Within GGA-PBEsol, Pd on Si's site in CoSi (P213) (remark: not checked against measurements; it's magnetic in only some functionals) is found to have a ΔEf relative to the most stable Pd site (Co-rich limit set by E_f = 0 for a native defect) of 0.00 eV, a ΔEf relative to the most stable Pd site (Si-rich limit set by E_f = 0 for a native defect) of 3.48 eV and a formation energy above that of the most favorable Pd site, for chemical potentials at the middle of their allowed range of 1.44 eV. Within GGA-PBEsol, a Pd-for-Ru substitution in RuAl (Pm3̄m) (remark: not checked against measurements) is found to have a ΔEf relative to the most stable Pd site (Ru-rich limit set by E_f = 0 for a native defect) of 0.00 eV, a ΔEf relative to the most stable Pd site (Al-rich limit set by E_f = 0 for a native defect) of 0.00 eV and a formation energy above that of the most favorable Pd site, for chemical potentials at the middle of their allowed range of 0.00 eV. Within RPBE, a Pd-for-Cu substitution in CuAl₂ (I4/mcm) (remark: not checked against measurements) is found to have a ΔEf relative to the most stable Pd site (Cu-rich limit set by E_f = 0 for a native defect) of 0.00 eV, a ΔEf relative to the most stable Pd site (Al-rich limit set by E_f = 0 for a native defect) of 0.00 eV and a formation energy above that of the most favorable Pd site, for chemical potentials at the middle of their allowed range of 0.00 eV. Within RPBE, interstitial Pd in CoSi2 (Fm-3m) (remark: not checked against measurements) is found to have a ΔEf relative to the most stable Pd site (Co-rich limit set by E_f = 0 for a native defect) of 0.51 eV, a ΔEf relative to the most stable Pd site (Si-rich limit set by E_f = 0 for a native defect) of 1.41 eV and a formation energy above that of the most favorable Pd site, for chemical potentials at the middle of their allowed range of 0.96 eV.